Computed values

bare W(110), HfCl4 adsorbed on a full inhibitor layer of trichloro(propyl)silane (bound by Si(nPr)Cl3 → SiC3H7* + 3 Cl*; 1.3 per nm²), 1.48 nm² cell by r2SCAN+rVV10 => closest approach of the molecule's Hf to any surface W atom 3.39 Å, closest approach of the molecule's Hf to any inhibitor Cl atom 2.81 Å, closest approach of the molecule's Cl to any surface W atom 2.51 Å, elevation of the precursor's Hf above the highest non-hydrogen atom of the undisturbed layer -1.1 Å, Bader net charge of the adsorbate -0.23 e
uncovered Mo(110) substrate, one impact of a neutral 25 eV H atom, impact along the surface normal, target point offset 0.1 Å from the highest Mo, initial lateral distances 0.10 Å to top Mo and 1.47 Å to subsurface Mo (2.1 Å deep), substrate temperature 0 K, at the time of maximum force on the incident particle by RPBE on r2SCAN geometries (remark: not checked against measurements; one trajectory, not a mean; leaves out the loss to the electrons, which may be larger) => E_pot − E_pot(slab at rest, projectile at ∞) 24.84 eV
monoclinic HfO2(-111) hydroxylated to 2.3 bridged and 2.3 terminal OH groups/nm², C atom (bonded to 2 H, C and Zn, and to Hf of the surface) of intact adsorbed ZnEt2, coverage 0.76 × 10¹⁴ cm⁻² by HSE06 ΔSCF on r2SCAN+rVV10 geometries (remark: its lab check passed, but had no case like this) => BE(C 1s) relative to E_vac of the surface prior to adsorption (single-line experimental calibration) 288.73 eV
Pca2₁ ZrO2 with 3.12% Sr on cation sites, compensated by vacancies on 1.56% of O sites, in-plane lattice fixed to the polar phase's (111) plane at +2% biaxial strain, most stable orientation of this phase, one Zr31SrO63 special quasirandom structure by DFT (PBEsol) (remark: not checked against measurements) => relative energy with respect to the ferroelectric Pca2_1 film 0.0 meV per formula unit